First-principles data

bare W(110), tetrakis(dimethylamido)hafnium adsorbed on a full inhibitor layer of butanoic acid (bound by nPrCOOH → C4H7O* + O* + ½ H2; 4.0 per nm²), 1.48 nm² cell by transition-state theory on optB88-vdW//r2SCAN+rVV10 (remark: not checked against measurements; with estimated vibrations) -> Arrhenius activation energy of molecular desorption (250 °C) 1.08 eV, log10 of the rate constant of molecular desorption in s⁻¹ (150 °C) 6.2, log10 of the rate constant of molecular desorption in s⁻¹ (250 °C) 8.7, log10 of the rate constant of molecular desorption in s⁻¹ (350 °C) 10.3
bare (0001) face of ruthenium, butanethiol adsorbed, 1.01 nm² cell by transition-state theory on optB88-vdW//r2SCAN+rVV10 (remark: not checked against measurements) -> Arrhenius activation energy of molecular desorption (250 °C) 1.65 eV, log10 of the rate constant of molecular desorption in s⁻¹ (150 °C) -1.4, log10 of the rate constant of molecular desorption in s⁻¹ (250 °C) 2.4, log10 of the rate constant of molecular desorption in s⁻¹ (350 °C) 4.9, log10 of the rate constant of molecular desorption in s⁻¹ (450 °C) 6.7
amorphous Si3N4 with 4.3 NH2 and 4.3 NH per nm², trichloro(cyclopentadienyl)hafnium adsorbed on a full inhibitor layer of acetic acid (bound by AcOH + NH2* → C2H3O2* + NH3; 4.3 per nm²), 1.16 nm² cell by transition-state theory on optB88-vdW//r2SCAN+rVV10 (remark: not checked against measurements; one patch of a glass that a learned potential made; the slab has a lower form; with estimated vibrations) -> Arrhenius activation energy of molecular desorption (250 °C) 1.02 eV, log10 of the rate constant of molecular desorption in s⁻¹ (150 °C) 8.6, log10 of the rate constant of molecular desorption in s⁻¹ (250 °C) 10.9, log10 of the rate constant of molecular desorption in s⁻¹ (350 °C) 12.5
methylated amorphous SiO2 (a model of SiOCH), with 2.8 Si-CH3 and 1.4 OH per nm², C6H6 adsorbed, 1.45 nm² cell by transition-state theory on ωB97M-V//r2SCAN+rVV10 (remark: not checked against measurements; one patch of a glass that a learned potential made; the slab may have a lower form) -> Arrhenius activation energy of molecular desorption (250 °C) 0.53 eV, log10 of the rate constant of molecular desorption in s⁻¹ (150 °C) 8.7, log10 of the rate constant of molecular desorption in s⁻¹ (250 °C) 9.9, log10 of the rate constant of molecular desorption in s⁻¹ (350 °C) 10.7, log10 of the rate constant of molecular desorption in s⁻¹ (450 °C) 11.3
amorphous Al₂O₃ surface bearing 7.2 OH groups per nm², dicarbonyl(methylcyclopentadienyl)(nitrosyl)molybdenum adsorbed on a full inhibitor layer of acetylacetone (enol) (bound by Hacac + OH* → C5H7O2* + H2O; 3.6 per nm²), less one molecule per cell,, 1.11 nm² cell by transition-state theory on ωB97M-V//r2SCAN+rVV10 (remark: not checked against measurements; one patch of a glass that a learned potential made; the slab has a lower form; with estimated vibrations) -> Arrhenius activation energy of molecular desorption (250 °C) 0.62 eV, log10 of the rate constant of molecular desorption in s⁻¹ (150 °C) 10.4, log10 of the rate constant of molecular desorption in s⁻¹ (250 °C) 11.9, log10 of the rate constant of molecular desorption in s⁻¹ (350 °C) 12.8
amorphous TiO₂ surface bearing 4.1 OH groups per nm², MoO2Cl2 adsorbed on a full inhibitor layer of aniline (bound by aniline + OH* → C6H6N* + H2O; 2.7 per nm²), 1.46 nm² cell by transition-state theory on HSE06-D3(BJ)//r2SCAN+rVV10 (remark: not checked against measurements; one patch of a glass that a learned potential made; with estimated vibrations) -> Arrhenius activation energy of molecular desorption (400 °C) 1.56 eV, log10 of the rate constant of molecular desorption in s⁻¹ (250 °C) 2.4, log10 of the rate constant of molecular desorption in s⁻¹ (400 °C) 5.8, log10 of the rate constant of molecular desorption in s⁻¹ (550 °C) 7.9
a-Si₂N₂O with mixed termination (1.7 NH₂ + 3.4 OH + 3.4 NH per nm²), (cyclopentadienyl)tris(dimethylamido)hafnium adsorbed, 1.18 nm² cell by transition-state theory on optB88-vdW//r2SCAN+rVV10 (remark: not checked against measurements; one patch of a glass that a learned potential made; the slab has a lower form) -> Arrhenius activation energy of molecular desorption (250 °C) 1.05 eV, log10 of the rate constant of molecular desorption in s⁻¹ (150 °C) 7.0, log10 of the rate constant of molecular desorption in s⁻¹ (250 °C) 9.4, log10 of the rate constant of molecular desorption in s⁻¹ (350 °C) 11.0, log10 of the rate constant of molecular desorption in s⁻¹ (450 °C) 12.1
amorphous HfO₂ surface bearing 6.7 OH groups per nm², trichloro(cyclopentadienyl)hafnium adsorbed on a full inhibitor layer of (dimethylamino)trimethylsilane (bound by SiMe3(NMe2) + H* → SiC3H9* + C2H7N; 2.5 per nm²), less one molecule per cell,, 1.19 nm² cell by transition-state theory on optB88-vdW//r2SCAN+rVV10 (remark: not checked against measurements; one patch of a glass that a learned potential made; with estimated vibrations) -> Arrhenius activation energy of molecular desorption (250 °C) 1.36 eV, log10 of the rate constant of molecular desorption in s⁻¹ (150 °C) 3.8, log10 of the rate constant of molecular desorption in s⁻¹ (250 °C) 6.9, log10 of the rate constant of molecular desorption in s⁻¹ (350 °C) 9.0
bare (111) face of platinum, tricarbonyl(1,3-cyclohexadiene)ruthenium adsorbed, 1.07 nm² cell by transition-state theory on rev-vdW-DF2//r2SCAN+rVV10 (remark: this method missed its lab check on desorption; its electronic state is in doubt; the adsorbed molecule has a nearly broken bond) -> Arrhenius activation energy of molecular desorption (250 °C) 2.46 eV, log10 of the rate constant of molecular desorption in s⁻¹ (150 °C) -9.2, log10 of the rate constant of molecular desorption in s⁻¹ (250 °C) -3.6, log10 of the rate constant of molecular desorption in s⁻¹ (350 °C) 0.2, log10 of the rate constant of molecular desorption in s⁻¹ (450 °C) 2.9
bare (110) face of molybdenum, HfCl4 adsorbed, 1.12 nm² cell by transition-state theory on rev-vdW-DF2//r2SCAN+rVV10 (remark: this method missed its lab check on desorption) -> Arrhenius activation energy of molecular desorption (250 °C) 2.77 eV, log10 of the rate constant of molecular desorption in s⁻¹ (150 °C) -15.9, log10 of the rate constant of molecular desorption in s⁻¹ (250 °C) -9.6, log10 of the rate constant of molecular desorption in s⁻¹ (350 °C) -5.3, log10 of the rate constant of molecular desorption in s⁻¹ (450 °C) -2.3
Cu₂O(100) with 5.6 bridging OH/nm² (model of native copper oxide), HfCl4 adsorbed on a full inhibitor layer of bis(dimethylamino)dimethylsilane (bound by SiMe2(NMe2)2 + H* → SiC4H12N* + C2H7N; 1.4 per nm²), 1.43 nm² cell by transition-state theory on rev-vdW-DF2//r2SCAN+rVV10 (remark: not checked against measurements; with estimated vibrations) -> Arrhenius activation energy of molecular desorption (250 °C) 1.22 eV, log10 of the rate constant of molecular desorption in s⁻¹ (150 °C) 3.1, log10 of the rate constant of molecular desorption in s⁻¹ (250 °C) 5.8, log10 of the rate constant of molecular desorption in s⁻¹ (350 °C) 7.7
bare (111) face of copper, HfI4 adsorbed on a full inhibitor layer of pyridine (bound by pyridine → C5H4N* + ½ H2; 4.7 per nm²), less one molecule per cell,, 1.48 nm² cell by transition-state theory on r2SCAN+rVV10 (remark: not checked against measurements; the inhibitors move aside, over an unknown barrier; with estimated vibrations) -> Arrhenius activation energy of molecular desorption (250 °C) 1.61 eV, log10 of the prefactor of molecular desorption in s⁻¹ (250 °C) 18.2, log10 of the rate constant of molecular desorption in s⁻¹ (150 °C) -1.0, log10 of the rate constant of molecular desorption in s⁻¹ (250 °C) 2.7, log10 of the rate constant of molecular desorption in s⁻¹ (350 °C) 5.2
clean C54-TiSi₂(001), MoO2Cl2 adsorbed on a full inhibitor layer of ethanol (bound by EtOH → C2H5O* + H*; 5.1 per nm²), less one molecule per cell,, 1.57 nm² cell by transition-state theory on rev-vdW-DF2//r2SCAN+rVV10 (remark: not checked against measurements; the slab has a lower form; with estimated vibrations) -> Arrhenius activation energy of molecular desorption (400 °C) 1.36 eV, log10 of the rate constant of molecular desorption in s⁻¹ (250 °C) 4.7, log10 of the rate constant of molecular desorption in s⁻¹ (400 °C) 7.7, log10 of the rate constant of molecular desorption in s⁻¹ (550 °C) 9.5
bare TiN(100), (2,4-dimethylpentadienyl)(ethylcyclopentadienyl)ruthenium adsorbed on a full inhibitor layer of bis(dimethylamino)dimethylsilane (bound by SiMe2(NMe2)2 → SiC4H12N* + C2H6N*; 1.1 per nm²), less one molecule per cell,, 1.78 nm² cell by transition-state theory on optB88-vdW//r2SCAN+rVV10 (remark: not checked against measurements; its electronic state is in doubt; with estimated vibrations) -> Arrhenius activation energy of molecular desorption (250 °C) 1.17 eV, log10 of the rate constant of molecular desorption in s⁻¹ (150 °C) 4.9, log10 of the rate constant of molecular desorption in s⁻¹ (250 °C) 7.6, log10 of the rate constant of molecular desorption in s⁻¹ (350 °C) 9.4